the reactant complex of the gas-phase reaction MoO2Br2 + Si(CH3)(OSiH3)3 → MoO2(CH3)Br + SiBr(OSiH3)3, singlet; second reactant: a molecular model of a methyl; surface modeled: a low-k organosilicate | ωB97X-D3(BJ) | Mo-Br distance (bond that the reaction breaks) 2.43 Å | Mo-Br Mayer bond order (bond that the reaction breaks) 1.01 | Si-C distance (bond that the reaction breaks) 1.84 Å | Si-C Mayer bond order (bond that the reaction breaks) 1.26 | Mo-C distance (bond that the reaction forms) 4.04 Å | Mo-C Mayer bond order (bond that the reaction forms) 0.00
gas-phase reaction MoO2Br2 + cyclo[CH2SiH2CH2SiH2] → MoO2(CH2SiH2CH2SiH2Br)Br, second reactant: a molecular model of a carbosilane ring of two Si; surface modeled: a low-k organosilicate | ωB97X-D3(BJ) | Mo-Br distance (reacting bond in the first reactant) 2.38 Å | Mo-Br Mayer bond order (reacting bond in the first reactant) 1.03 | Hirshfeld charge on the Mo in the first reactant 0.83 e | Si-C distance (reacting bond in the second reactant) 1.89 Å | Si-C Mayer bond order (reacting bond in the second reactant) 1.03 | Hirshfeld charge on the Si at the reaction site in the second reactant 0.34 e
ligand-exchange pathway from MoBr₄ + Si₂H₆ to MoHBr₃ + SiH₃SiH₂Br in the gas phase | ωB97X-D3(BJ) | Mo-Br distance (reacting bond in the first reactant) 2.36 Å | Mo-Br Mayer bond order (reacting bond in the first reactant) 1.17 | Hirshfeld charge on the Mo in the first reactant 0.49 e | Si-H distance (reacting bond in the second reactant) 1.49 Å | Si-H Mayer bond order (reacting bond in the second reactant) 0.95 | Hirshfeld charge on the Si at the reaction site in the second reactant 0.2 e
the transition state of the gas-phase protolysis MoO2Br2 + HCl → MoO2BrCl + HBr, singlet path | ωB97X-D3(BJ) | Mo-Br distance (breaking bond) 2.68 Å | Mo-Br Mayer bond order (breaking bond) 0.59 | H-Cl distance (breaking bond) 1.63 Å | H-Cl Mayer bond order (breaking bond) 0.37 | Mo-Cl distance (forming bond) 2.49 Å | Mo-Cl Mayer bond order (forming bond) 0.64
transition state (TS) of MoO₂Br₂(g) + HOSiH₂OSiH₂OH(g) → MoO₂(OSiH₂OSiH₂OH)Br(g) + HBr(g), singlet path; second reactant: a molecular model of a pair of neighbouring silanols; surface modeled: silica | ωB97X-D3(BJ) (remark: another of the model's groups binds in the highest saddle, which may lie too low) | Mo-Br distance (breaking bond) 2.90 Å | Mo-Br Mayer bond order (breaking bond) 0.48 | H-O distance (breaking bond) 1.38 Å | H-O Mayer bond order (breaking bond) 0.22 | Mo-O distance (forming bond) 2.01 Å | Mo-O Mayer bond order (forming bond) 0.60
the reactant complex of the gas-phase protolysis MoO2Br2 + H2O2 → MoO2(OOH)Br + HBr, singlet | ωB97X-D3(BJ) | Mo-Br distance (bond that the reaction breaks) 2.42 Å | Mo-Br Mayer bond order (bond that the reaction breaks) 0.98 | H-O distance (bond that the reaction breaks) 0.97 Å | H-O Mayer bond order (bond that the reaction breaks) 0.95 | Mo-O distance (bond that the reaction forms) 2.55 Å | Mo-O Mayer bond order (bond that the reaction forms) 0.24
post-reaction complex for the gas-phase ligand metathesis MoO₂Br₂ + AlH(CH₃)₂ → MoH(O)₂Br + Al(CH₃)₂Br, multiplicity: singlet | ωB97X-D3(BJ) | Mo-Br distance (bond that the reaction breaks) 2.57 Å | Mo-Br Mayer bond order (bond that the reaction breaks) 0.80 | Al-H distance (bond that the reaction breaks) 3.99 Å | Al-H Mayer bond order (bond that the reaction breaks) 0.00 | Mo-H distance (bond that the reaction forms) 1.68 Å | Mo-H Mayer bond order (bond that the reaction forms) 0.92
reactant complex of the gas-phase reaction MoO2Br2 + SiH3NHSiH3 → MoO2(N(SiH3)2)Br + HBr, singlet; second reactant: a molecular model of an imide bridge; surface modeled: silicon nitride | ωB97X-D3(BJ) | Mo-Br distance (bond that the reaction breaks) 2.50 Å | Mo-Br Mayer bond order (bond that the reaction breaks) 0.91 | H-N distance (bond that the reaction breaks) 1.02 Å | H-N Mayer bond order (bond that the reaction breaks) 0.89 | Mo-N distance (bond that the reaction forms) 2.28 Å | Mo-N Mayer bond order (bond that the reaction forms) 0.44